First-principles data

- amorphous oxide of In and Ga in the atomic ratio 2:1, In atom (bonded to 6 O; 3.02 Å from the defect) at an O vacancy (charge +2; the missing O was bonded to 2 In and 1 Ga; nearest metals Ga at 2.0 Å, In at 2.2 Å, In at 2.6 Å, In at 3.0 Å and Ga at 3.4 Å): HSE06 on r2SCAN geometries (remark: such values missed their lab check, which had only other elements; a learned potential made the glass) quadrupole coupling C_Q of ¹¹⁵In -122 MHz
- Ge-H scission by H2O (aq., Ge(GeH3)(SiH3)2-H cluster for SiGe), 3 further explicit waters, in pure water, direct path with no adduct: PBE0-D3(BJ)/SMD//B3LYP-D4 (remark: this method missed its lab check; ωB97M-V's barriers for Ge and SiGe are far above those from measured etch rates) Gibbs energy barrier at 25 °C (largest rise from the reactants or any minimum reached first) 184.1 kJ/mol, log10 of the Eyring rate per bond in s⁻¹ (25 °C, in pure water) -19.5
- As substituting for Si at the (211) twin boundary in C11b WSi2, substituting for Si 2.0 Å from the boundary plane, one solute atom per 0.85 nm²: r2SCAN meta-GGA (remark: not checked against measurements) segregation energy from a substitutional site in bulk WSi2 (negative if bound) 0.04 eV
- reactant complex (RC) of the oxidative addition RuH2(PF3)3(g) + CH3CH2I(g) → RuH2(C2H5)I(PF3)3(g), singlet: ωB97X-D3(BJ) C-I distance (bond that the reaction breaks) 2.13 Å, C-I Mayer bond order (bond that the reaction breaks) 1.00, Ru-C distance (bond that the reaction forms) 3.79 Å, Ru-C Mayer bond order (bond that the reaction forms) 0.00, Ru-I distance (bond that the reaction forms) 2.69 Å, Ru-I Mayer bond order (bond that the reaction forms) 0.61
- Co(CO)4* → Co(CO)3* + CO* on CoSi2(111) with Si termination and a N(CH3)2 precoverage of 2.7 per nm², 1.12 nm² cell: harmonic transition-state theory on RPBE//rev-vdW-DF2 (remark: may be too fast, as any rise to the separated fragments isn't counted) log10 of the forward rate constant in s⁻¹ (200 °C) 8.2, log10 of the forward rate constant in s⁻¹ (300 °C) 9.0, log10 of the forward rate constant in s⁻¹ (400 °C) 9.5, log10 of the reaction probability per collision from the gas (300 °C, if the layer doesn't block it) -11.1
- gas-phase abstraction step Co(TMEDA)Cl2 + CH3 → Co(CH3N(CH2)CH2CH2N(CH3)CH3)Cl2 + CH4, tmeda: tetramethylethylenediamine: transition-state theory with Eckart tunneling on r2SCAN-D4//ωB97X-D3(BJ) (remark: not checked against measurements; spin-contaminated) log10 of the rate constant in cm³ molecule⁻¹ s⁻¹ (100 °C, high-pressure limit) -17.5, log10 of the rate constant in cm³ molecule⁻¹ s⁻¹ (200 °C, high-pressure limit) -16.9, log10 of the rate constant in cm³ molecule⁻¹ s⁻¹ (300 °C, high-pressure limit) -16.3, log10 of the rate constant in cm³ molecule⁻¹ s⁻¹ (400 °C, high-pressure limit) -15.9
- ZrCl4 adsorbed on GaAs(110) with one OH on each top Ga and one H on each top As, coverage 0.74 per nm², reacted: split into ZrCl3 (on O) and Cl (on Ga), 1 Zr-Cl bond opened: RPBE-D3//r2SCAN+rVV10 (remark: not checked against measurements; the surface is metastable, as it has a lower form; other products may be lower) reactive adsorption energy from the gas (negative if exothermic) -1.74 eV
- bixbyite In2O3, complex of Hf at the In position and an O vacancy, on the In site with 6 O neighbours at a mean 2.19 Å, net spin 1 μB at charge +2 and 0 μB at charge +1: r2SCAN meta-GGA (remark: the pair isn't bound at some charges; the host also self-traps holes; such values missed their lab check) emission width at 0 K (hole capture at charge +1) 0.38 eV